Calculated properties

| compound | space group | method | remark | result |
|---|---|---|---|---|
| Cd2Mg5S7 (cadmium magnesium sulfide) | R3m, #160 | r2SCAN meta-GGA | without LO-TO splitting | top optical phonon 416 cm⁻¹ |
| cubic Li3Bi | Fm-3m, #225 | PET-OMAD-S (machine-learned potential) | - | volume 18.4 Å³ per atom |
| Sr-Au-Ag-Al compound SrAu2AgAl2 | C2/m, #12 | AM05 | - | density of states within about 0.4 eV of the Fermi level 0.355 states/eV per atom |
| Ta5TiC3 (tantalum titanium carbide) | P3m1, #156 | GGA-PBEsol | - | volume 13.5 Å³ per atom |